Calculated properties

At the DD-RSH-CAM level, a substitutional La impurity at the Zn site (La_{Zn}) in MgO2Zn (Pmc21) (an ordered alloy) shows a distance from the La atom to its nearest neighbour, O (charge +1) of 2.23 Å and a displacement of the La atom from the lattice site (charge +1) of 0.06 Å.